First-principles data

HSE06 ΔSCF on r2SCAN+rVV10 geometries gives a C atom (in CH3; bonded to 3 H, and to Si of the surface) of reacted GaMe3 (split into C2H6Ga (on O) and CH3 (on Si)) on surface of dried amorphous SiO2, with exposed Si atoms under strain and 1.4 free OH per square nanometre (θ = 0.69 nm⁻²) (remark: not checked against measurements; one small patch, and a learned potential made the glass; the surface is metastable, as it has a lower form; other products may be lower) a core-level C 1s binding-energy shift (relative to C bonded to 3 H and Ga in gaseous GaMe3) of 0.74 eV.
r2SCAN ΔSCF on r2SCAN+rVV10 geometries gives a C atom (in CH3In; bonded to 3 H and In) of reacted InMe3 (split into CH3In (on Ru) and 2 × CH3 (on Ru)) on bare (0001)-oriented ruthenium surface (θ = 0.99 nm⁻²) (remark: not checked against measurements; other products may be lower; the hole is probably overscreened in this small cell; a charge-transfer final state, so the main line may lie higher) a core-level C 1s binding-energy shift (relative to C bonded to 3 H and In in gaseous InMe3, after adding the adsorbate-free surface's work function) of -0.60 eV and a final-state (screening) part of the C 1s shift (relative to C bonded to 3 H and In in gaseous InMe3, after adding the adsorbate-free surface's work function) of -2.02 eV.
HSE06 ΔSCF on r2SCAN+rVV10 geometries gives a C atom (in C2H7HfNO; bonded to 3 H and N; one of 2 alike) of the adsorbed product of the step (O)2Hf(NMe2)2* + H2O → (O)2Hf(NMe2)(OH)* + HNMe2 (earlier: Hf(NMe2)4 binds at O-H and loses NMe2 as HNMe2, then the grafted group loses NMe2 as HNMe2 to another O-H) on monoclinic HfO2(-111) hydroxylated to 2.3 bridged and 2.3 terminal OH groups/nm² (θ = 0.76 nm⁻²) (remark: not checked against measurements; the product may have lower forms) a core-level C 1s binding-energy shift (relative to C bonded to 3 H and N in gaseous Hf(NMe2)4) of -0.46 eV.